Calculated properties

Q: What does HSE06 give for W7Ba8N24S in P1?
A: The magnetic moment is 0.0 μB/atom.

Task: estimate the r2SCAN result for Ga2CuLu in Cmcm.
Answer: magnetic moment 0.0 μB/atom

Task: estimate the r2SCAN result for RbV3O8 in P21/m.
Answer: magnetic moment 0.0 μB/atom

Q: What does optB86b-vdW give for BiSiTe3 in P-31m?
A: The magnetic moment is 0.0 μB/atom.

Q: What does r²SCAN+rVV10 give for HgGa2Te4 in I-42m?
A: The magnetic moment is 0.0 μB/atom.

Q: What does HSE06+D3 give for AlSe in R3m?
A: The magnetic moment is 0.0 μB/atom.

Q: What does r2SCAN give for InCdF5 in C2/c?
A: The magnetic moment is 0.0 μB/atom.

Q: What does r2SCAN give for Al7Ta6 in R-3m?
A: The magnetic moment is 0.0 μB/atom.

Task: estimate the HSE06+D3 result for In2SbP in P-4m2.
Answer: magnetic moment 0.0 μB/atom

Task: estimate the HSE06+D3 result for MgSr2TeO6 in C2/m.
Answer: magnetic moment 0.0 μB/atom

Task: estimate the r²SCAN+rVV10 result for ScBr3 in R-3.
Answer: magnetic moment 0.0 μB/atom

Task: estimate the r²SCAN+rVV10 result for monoclinic ScOF in P21/c.
Answer: magnetic moment 0.0 μB/atom

Q: What does r²SCAN+rVV10 give for Bi2Pb2S5 in Pnma?
A: The magnetic moment is 0.0 μB/atom.

Task: estimate the r²SCAN+rVV10 result for Ag8Hg4Ge3TaTe8S8 in C2.
Answer: magnetic moment 0.0 μB/atom

Task: estimate the r2SCAN result for MoTi5N6 in P-3m1.
Answer: magnetic moment 0.0 μB/atom

Task: estimate the r²SCAN+rVV10 result for HfTe5 in Cmcm.
Answer: magnetic moment 0.0 μB/atom

Task: estimate the r2SCAN result for AgSb2As in P4mm.
Answer: magnetic moment 0.0 μB/atom

Task: estimate the r2SCAN result for Mo2RuB2 in Pnnm.
Answer: magnetic moment 0.0 μB/atom

Q: What does r²SCAN+rVV10 give for Hf2Se3 in Cc?
A: The magnetic moment is 0.0 μB/atom.

Q: What does r2SCAN give for Zr6ZnN3 in P21/m?
A: The magnetic moment is 0.0 μB/atom.

Q: What does r2SCAN give for W3Nb13 in Amm2?
A: The magnetic moment is 0.0 μB/atom.

Task: estimate the r2SCAN result for Ga5Co2La in Immm (remark: the magnetic order is undecided).
Answer: magnetic moment 0.0 μB/atom

Q: What does HSE06 give for HgAg2GeSe2S2 in Pmn21?
A: The magnetic moment is 0.0 μB/atom.

Task: estimate the r²SCAN+rVV10 result for In2MgSe2S2 in R-3m.
Answer: magnetic moment 0.0 μB/atom

Task: estimate the HSE06 result for Mo4CaBa5O18 in C2.
Answer: magnetic moment 0.0 μB/atom

Q: What does r²SCAN+rVV10 give for Sr3B2N4 in Pm-3m?
A: The magnetic moment is 0.0 μB/atom.

Task: estimate the HSE06+D3 result for InCdPS in R3m.
Answer: magnetic moment 0.0 μB/atom

Q: What does r2SCAN give for CuPdBa2 in R3m?
A: The magnetic moment is 0.0 μB/atom.

Task: estimate the r²SCAN+rVV10 result for SnMnI4 in P2/c.
Answer: magnetic moment 0.0 μB/atom

Task: estimate the r2SCAN result for Ta11O2 in P1.
Answer: magnetic moment 0.0 μB/atom

Q: What does r2SCAN give for Pb2Pd5 in P4/mmm?
A: The magnetic moment is 0.0 μB/atom.

Task: estimate the r2SCAN result for Al2La2SrO7 in Cmcm.
Answer: magnetic moment 0.0 μB/atom